Benchmark for HgIn2Te4 (I-42m)

Lattice constant c
- calculated, HSE06+D3: 12.42 Å
- calculated, revTPSS: 12.73 Å
- calculated, r2SCAN+D3: 12.69 Å
- calculated, r²SCAN: 12.83 Å
- calculated, r2SCAN+D4: 12.73 Å
- calculated, PBEsol: 12.49 Å
- calculated, HSE06: 12.84 Å
- calculated, revPBE: 13.23 Å
- calculated, PBE0: 12.82 Å
- calculated, PBE: 12.95 Å
- calculated, rev-vdW-DF2: 12.69 Å
- calculated, MS2: 12.62 Å
- calculated, LDA: 12.38 Å
- calculated, BLYP: 13.46 Å
- experiment: 12.37 Å (defect stannite)

Electronic dielectric constant
- calculated, PBE0: 8.59
- calculated, RPBE: 10.5
- calculated, B3LYP: 8.81
- calculated, LDA: 13.2
- calculated, r2SCAN+rVV10 with independent particles and G0W0's gap, on the r2SCAN+rVV10 structure: 9.31
- calculated, revPBE+D3: 12.4
- calculated, r2SCAN, on the r2SCAN+D4 structure: 9.73
- calculated, PBEsol: 12.6
- calculated, r2SCAN, on the r2SCAN+rVV10 structure: 9.85
- calculated, HSE06+D3: 9.49
- calculated, r2SCANh: 8.82
- calculated, r²SCAN: 9.58
- calculated, r2SCAN+D3: 9.78
- calculated, PBE: 11.6
- experiment: 8.57 (defect stannite, single crystal, in the basal plane, 300 K, infrared reflectivity)
- experiment: 8.53 (defect stannite, single crystal, along c, 300 K, infrared reflectivity)

C12
- calculated, rev-vdW-DF2: 25.8 GPa
- calculated, vdW-DF-cx: 26.8 GPa
- calculated, PBE: 20.5 GPa
- calculated, PBEsol: 25.91 GPa
- calculated, r²SCAN: 25.32 GPa
- calculated, HSE06: 23.3 GPa
- calculated, AM05: 21.1 GPa
- calculated, r2SCAN+rVV10: 28.7 GPa
- calculated, PBE0: 24.2 GPa
- calculated, vdW-DF2: 20.4 GPa
- calculated, PBE+D3: 27.4 GPa
- calculated, LDA: 29.9 GPa
- calculated, MS2: 22.2 GPa
- calculated, WC: 28.01 GPa
- experiment: 25.4 GPa (defect stannite, single crystal, 77 K, ultrasonic)